Simulation summary

At the r²SCAN level, Bi4 O7 [No. 2] shows a frequency ω of the strongest infrared-active mode of 193 1/cm, an intensity of the strongest IR band of 1121 km/mol, an IR intensity summed over all modes of 11148 km/mol and a maximum polar-mode LO frequency ωLO of 639 1/cm. At the r²SCAN level, N3 Zr4 [No. 12] shows a linear strain along a (%) per 1% increase in volume of 0.35, a percent change in lattice parameter b per 1% change in volume of 0.34 and a percent change in lattice parameter c per 1% change in volume of 0.33. According to r2SCAN+U+rVV10, V3As2O9 [P4bm] has a vibrational contribution to the free energy at 50 K of 74 meV per atom, a vibrational contribution to the free energy at 100 K of 73 meV per atom, a vibrational contribution to the free energy at 200 K of 65 meV per atom, a vibrational contribution to the free energy at 298 K of 49 meV per atom, a vibrational contribution to the free energy at 600 K of -32 meV per atom and a vibrational contribution to the free energy at 1000 K of -193 meV per atom. At the r²SCAN level, ordered Mg0.2Zn0.8O [No. 156] shows a spontaneous polarization Ps of 82.5 μC/cm², an upper limit of the energy barrier to polarisation reversal of 41.3 meV per atom, an upper limit on the depth of the polar energy well of 38.7 meV per atom, an upper bound on the ideal switching field of 19.6 MV/cm and an E_nonpolar − E_polar of 38.7 meV per atom.